a-InGaO (In:Ga = 3:1), Ga atom (bonded to 5 O; 3.66 Å from the defect) at an O vacancy (charge +2; the missing O was bonded to 3 In; nearest metals In at 2.3 Å, In at 2.4 Å, In at 2.5 Å, In at 2.8 Å and Ga at 3.7 Å)
functional: r2SCAN
remark: not checked against measurements; a learned potential made the glass; without the cell's charged background, about 0.2 eV higher per unit of positive charge; with the core hole its sign may differ
initial-state Ga 1s binding energy relative to the average for gallium in the defect-free film: -0.01 eV
initial-state Ga 1s core-level shift (CLS) from the same atom's binding energy in the pristine structure: 0.08 eV

amorphous In-Ga oxide (In:Ga = 1:5), Ga atom (bonded to 5 O; 3.67 Å from the defect) at interstitial H (charge -1; as a hydroxyl; nearest metals Ga at 2.5 Å, Ga at 2.5 Å, Ga at 2.7 Å, Ga at 3.0 Å and Ga at 3.1 Å)
functional: r2SCAN
remark: not checked against measurements; a learned potential made the glass; metals trap two of the electrons, and in HSE06 such forms are almost never as stable as charge +1; includes a lasting rearrangement of the glass; without the cell's charged background, about 0.2 eV higher per unit of positive charge; with the core hole its sign may differ
initial-state Ga 1s binding energy relative to the average for gallium in the defect-free film: 0.03 eV
initial-state Ga 1s core-level shift (CLS) from the same atom's binding energy in the pristine structure: -0.11 eV

amorphous InGaZnO4, Ga atom (bonded to 4 O; 2.11 Å from the defect) at an O vacancy holding one H (charge -1; as H on metal; the missing O was bonded to 1 In, 2 Ga and 1 Zn; nearest metals Ga at 1.8 Å, Ga at 2.1 Å, In at 2.3 Å, Zn at 2.4 Å and In at 3.7 Å)
functional: r2SCAN
remark: not checked against measurements; a learned potential made the glass; metals trap two of the electrons, and in HSE06 such forms are almost never as stable as charge +1; without the cell's charged background, about 0.2 eV higher per unit of positive charge; with the core hole its sign may differ
initial-state Ga 1s binding energy relative to the average for gallium in the defect-free film: 0.71 eV
initial-state Ga 1s core-level shift (CLS) from the same atom's binding energy in the pristine structure: 0.33 eV

amorphous Ga2O3, Ga atom (bonded to 5 O; to 4 O without the defect; 3.20 Å from the defect) at an O vacancy holding one H (charge +1; as H on metal; the missing O was bonded to 3 Ga; nearest metals Ga at 1.7 Å, Ga at 1.9 Å, Ga at 2.1 Å, Ga at 3.3 Å and Ga at 3.4 Å)
functional: r2SCAN
remark: not checked against measurements; a learned potential made the glass; without the cell's charged background, about 0.2 eV higher per unit of positive charge; with the core hole its sign may differ
initial-state Ga 1s binding energy relative to the average for gallium in the defect-free film: 0.15 eV
initial-state Ga 1s core-level shift (CLS) from the same atom's binding energy in the pristine structure: -0.11 eV

In-Ga-Zn oxide (amorphous, 1:3:2 metal atomic ratio), Ga atom (bonded to 4 O; 1.94 Å from the defect) at an O vacancy (charge 0; the missing O was bonded to 3 Ga; nearest metals Ga at 1.4 Å, Ga at 1.7 Å, Ga at 1.9 Å, Zn at 3.5 Å and Zn at 3.5 Å)
functional: r2SCAN
remark: not checked against measurements; a learned potential made the glass; with the core hole its sign may differ
initial-state Ga 1s binding energy relative to the average for gallium in the defect-free film: 0.22 eV
initial-state Ga 1s core-level shift (CLS) from the same atom's binding energy in the pristine structure: 0.08 eV

In-Ga-Zn oxide (amorphous, 3:1:2 metal atomic ratio), Ga atom (bonded to 4 O; 3.68 Å from the defect) at interstitial H (charge -1; as H on metal; nearest metals Zn at 1.6 Å, In at 2.1 Å, Zn at 2.6 Å, Zn at 2.7 Å and Zn at 3.1 Å)
functional: r2SCAN
remark: not checked against measurements; a learned potential made the glass; usually not the lowest form at this charge; without the cell's charged background, about 0.2 eV higher per unit of positive charge; with the core hole its sign may differ
initial-state Ga 1s binding energy relative to the average for gallium in the defect-free film: -0.22 eV
initial-state Ga 1s core-level shift (CLS) from the same atom's binding energy in the pristine structure: -0.29 eV

In-Ga-Zn oxide (amorphous, 1:2:1 metal atomic ratio), Ga atom (bonded to 4 O; 3.38 Å from the defect) at interstitial H (charge +1; as a hydroxyl; nearest metals Zn at 2.4 Å, Zn at 2.5 Å, Zn at 2.7 Å, Ga at 3.1 Å and Ga at 3.1 Å)
functional: r2SCAN
remark: not checked against measurements; a learned potential made the glass; without the cell's charged background, about 0.2 eV higher per unit of positive charge; with the core hole its sign may differ
initial-state Ga 1s binding energy relative to the average for gallium in the defect-free film: 0.23 eV
initial-state Ga 1s core-level shift (CLS) from the same atom's binding energy in the pristine structure: 0.06 eV

In-Ga-Zn oxide (amorphous, 2:1:1 metal atomic ratio), Ga atom (bonded to 4 O; 3.75 Å from the defect) at an O vacancy (charge +2; the missing O was bonded to 3 In and 1 Zn; nearest metals In at 2.2 Å, In at 2.2 Å, In at 2.4 Å, Zn at 2.9 Å and In at 3.6 Å)
functional: r2SCAN
remark: not checked against measurements; a learned potential made the glass; includes a lasting rearrangement of the glass; without the cell's charged background, about 0.2 eV higher per unit of positive charge; with the core hole its sign may differ
initial-state Ga 1s binding energy relative to the average for gallium in the defect-free film: -0.24 eV
initial-state Ga 1s core-level shift (CLS) from the same atom's binding energy in the pristine structure: 0.15 eV

In-Ga-Zn oxide (amorphous, 1:1:2 metal atomic ratio), Ga atom (with a share of the trapped electrons; neighbours O at 1.85, 1.90 and 1.93 Å; nearest metal Ga at 2.47 Å; 1.4 Å from the defect) at an O vacancy (charge 0; the missing O was bonded to 2 Ga and 1 Zn; nearest metals Ga at 1.4 Å, Ga at 1.4 Å, Zn at 2.1 Å, In at 3.1 Å and Zn at 3.2 Å)
functional: r2SCAN
remark: not checked against measurements; a learned potential made the glass; with the core hole its sign may differ
initial-state Ga 1s binding energy relative to the average for gallium in the defect-free film: 0.09 eV
initial-state Ga 1s core-level shift (CLS) from the same atom's binding energy in the pristine structure: 0.38 eV

amorphous Ga-Zn oxide (Ga:Zn = 2:1), Ga atom (bonded to 4 O; 2.69 Å from the defect) at an O vacancy holding two H (charge +2; as one H on metal and a hydroxyl; the missing O was bonded to 3 Ga; nearest metals Ga at 1.6 Å, Ga at 2.0 Å, Ga at 2.7 Å, Ga at 3.4 Å and Ga at 3.4 Å)
functional: r2SCAN
remark: not checked against measurements; a learned potential made the glass; includes a lasting rearrangement of the glass; without the cell's charged background, about 0.2 eV higher per unit of positive charge; with the core hole its sign may differ
initial-state Ga 1s binding energy relative to the average for gallium in the defect-free film: 0.38 eV
initial-state Ga 1s core-level shift (CLS) from the same atom's binding energy in the pristine structure: -0.27 eV

amorphous In-Ga-Zn oxide (In:Ga:Zn = 2:1:2), Ga atom (bonded to 4 O; 3.61 Å from the defect) at an O vacancy (charge +2; the missing O was bonded to 1 In and 3 Zn; nearest metals Zn at 1.8 Å, Zn at 2.7 Å, In at 3.1 Å, Zn at 3.5 Å and Ga at 3.6 Å)
functional: r2SCAN
remark: not checked against measurements; a learned potential made the glass; includes a lasting rearrangement of the glass; without the cell's charged background, about 0.2 eV higher per unit of positive charge; with the core hole its sign may differ
initial-state Ga 1s binding energy relative to the average for gallium in the defect-free film: -0.15 eV
initial-state Ga 1s core-level shift (CLS) from the same atom's binding energy in the pristine structure: -0.15 eV

a-InGaO (In:Ga = 1:1), Ga atom (neighbours O at 1.85, 1.87 and 1.88 Å; H at 1.54 Å; nearest metal Ga at 3.00 Å; 1.54 Å from the defect) at an O vacancy holding one H (charge -1; as H on metal; the missing O was bonded to 2 In and 1 Ga; nearest metals In at 1.8 Å, In at 2.1 Å, Ga at 2.1 Å, In at 3.7 Å and Ga at 3.7 Å)
functional: r2SCAN
remark: not checked against measurements; a learned potential made the glass; metals trap two of the electrons, and in HSE06 such forms are almost never as stable as charge +1; without the cell's charged background, about 0.2 eV higher per unit of positive charge; with the core hole its sign may differ
initial-state Ga 1s binding energy relative to the average for gallium in the defect-free film: -0.13 eV
initial-state Ga 1s core-level shift (CLS) from the same atom's binding energy in the pristine structure: 0.01 eV